First-principles data

CoWP (Pnma, orthorhombic) by DFT-r2SCAN => density of states within about 0.4 eV of the Fermi level 0.553 states/eV per atom
PbGe5C2 (P3m1, trigonal), P = 1 GPa by rev-vdW-DF2 => density of states within about 0.4 eV of the Fermi level 0.200 states/eV per atom
Ti5NbO10 (Amm2, orthorhombic) by DFT-r2SCAN => density of states within about 0.4 eV of the Fermi level 0.517 states/eV per atom
ordered ZrSe0.5Te1.5 (P3m1, trigonal) by DFT (LDA) => density of states within about 0.4 eV of the Fermi level 0.474 states/eV per atom
TaTi2C2Si (P-6m2, hexagonal), -0.8% [11-20] uniaxial strain by DFT (LDA) => density of states within about 0.4 eV of the Fermi level 0.356 states/eV per atom, energy relative to the unstrained cell 0.750 meV/atom, uniaxial stress, positive in tension -2.147 GPa
TiMo2SiC4 (P3m1, trigonal), P3m1 configuration, 20% heteroatomic pairs by DFT-r2SCAN => density of states within about 0.4 eV of the Fermi level 0.255 states/eV per atom
Sn4NbS2Se8 (P-3m1, trigonal), P = 6 GPa by PBE+D3(BJ) => density of states within about 0.4 eV of the Fermi level 0.202 states/eV per atom
NbPBr (P-6m2, hexagonal), -1.5% (0001) biaxial strain, out-of-plane dimension fixed by DFT (LDA) => density of states within about 0.4 eV of the Fermi level 0.647 states/eV per atom
Ti4Y2O9 (R3) by DFT-r2SCAN => density of states within about 0.4 eV of the Fermi level 0.460 states/eV per atom
Zr4Al3C6 (P6_3/mmc, hexagonal), +2% [11-20] uniaxial strain by DFT-PBEsol => density of states within about 0.4 eV of the Fermi level 0.098 states/eV per atom, energy relative to the unstrained cell 5.516 meV/atom, uniaxial stress, positive in tension 7.319 GPa
WMo2ReSe8 (Pmm2, orthorhombic), in the unit cell of WMo2ReS8 by PBEsol+SOC => density of states within about 0.4 eV of the Fermi level 0.227 states/eV per atom
In2NAs (Pm, monoclinic) by DFT-PBEsol => density of states within about 0.4 eV of the Fermi level 0.126 states/eV per atom
ordered VW0.5Mo0.5Te4 (P3m1, trigonal), (0001) biaxial strain, ε = -0.5% by rev-vdW-DF2 => density of states within about 0.4 eV of the Fermi level 0.366 states/eV per atom, spin polarisation near the Fermi level -17.92 %, largest spin moment on one atom 0.850 μB, energy relative to the unstrained cell 0.556 meV/atom, mean in-plane stress, positive in tension -0.663 GPa
ReMoO6 (P4/nmm, tetragonal), -4.5% (001) biaxial strain, out-of-plane dimension fixed by DFT-PBEsol => density of states within about 0.4 eV of the Fermi level 0.165 states/eV per atom
Sc5Si3 (P6_3/mcm, hexagonal), in the unit cell of Sc5Ge3 by LDA (VWN) => density of states within about 0.4 eV of the Fermi level 0.751 states/eV per atom
TaNbCN (P3m1, trigonal) by DFT-r2SCAN => density of states within about 0.4 eV of the Fermi level 0.476 states/eV per atom
zeta-FeZn13, (001) biaxial strain, ε = +1.5% by AM05 => density of states within about 0.4 eV of the Fermi level 0.298 states/eV per atom
FeBi (Cmcm) by DFT-PBEsol (remark: not the ground state) => density of states within about 0.4 eV of the Fermi level 1.199 states/eV per atom, largest spin moment on one atom 2.111 μB
CoNi7Si3Ge (Pm, monoclinic) by DFT (LDA) => density of states within about 0.4 eV of the Fermi level 0.435 states/eV per atom
hexagonal Mg2Ni (P6222), +1.5% biaxial strain in the (10-10) plane, other dimensions held by SCAN => density of states within about 0.4 eV of the Fermi level 0.487 states/eV per atom
Hf5Si3 (P6_3/mcm, hexagonal) by WC => density of states within about 0.4 eV of the Fermi level 0.497 states/eV per atom
VW3Ge4Si4 (Imm2, orthorhombic) by revTPSS => density of states within about 0.4 eV of the Fermi level 0.270 states/eV per atom
Nb4Pd3P8 (P-4m2, tetragonal), P = 9 GPa by DFT-PBEsol => density of states within about 0.4 eV of the Fermi level 0.403 states/eV per atom
ScCoSi (Pnma), -2.25% uniaxial strain along [100], other dimensions held by DFT-PBEsol (remark: doubtful: the average over energy may be far from the value at the Fermi level itself, and can even change the other way) => density of states within about 0.4 eV of the Fermi level 0.535 states/eV per atom